Simulation summary

According to DFT (PBEsol), Cu$_2$NiSc$_2$ (#139) has a computed bandgap energy of 0.0 eV. At the AM05 level, Bi$_3$FeO$_7$ (#20) (remark: not the ground state) shows a computed bandgap energy of 0.0 eV. According to optB88-vdW, Br$_2$Hg (#36) (remark: doubtful: it relaxed to a cell whose proportions differ from the given one's by over 8%) has a computed bandgap energy of 1.8 eV. Experimentally, Br2Hg (Cmc21) has a band gap of 3.5 eV (end member of Hg(BrxI1-x)2). According to DD-r²SCANH, BaCaHN (#186) has a computed bandgap energy of 3.0 eV. According to HISS, IrNbV$_4$ (#216) has a computed bandgap energy of 0.0 eV. At the DFT (PBEsol) level, Co$_6$P$_4$Zr (#187) ((10$\bar{1}$0) biaxial strain, ε$_∥$ = +2.4%, ε$_⊥$ = 0) shows a computed bandgap energy of 0.0 eV. At the B3PW91 level, HgS$_2$Zr (#166) shows a computed bandgap energy of 1.0 eV. At the optB88-vdW level, CuK$_2$Na$_2$PdS$_4$ (#8) shows a computed bandgap energy of 0.0 eV. According to OFR2, BiLa$_2$O$_4$Te$_2$Y (#38) (uniaxial strain ε = -2% along [010]) has a computed bandgap energy of 1.2 eV. At the r2SCAN meta-GGA level, ordered Hf$_{0.25}$Ti$_{0.75}$Ge (#47) (cell parameters taken from HfTi$_3$Si$_4$) shows a computed bandgap energy of 0.0 eV. According to HSE06 hybrid DFT, Ta7Pt6 (R-3m) has a computed bandgap energy of 0.0 eV. At the vdW-DF-C09 level, BrCl$_4$Cs$_2$IPt (#107) shows a computed bandgap energy of 1.0 eV.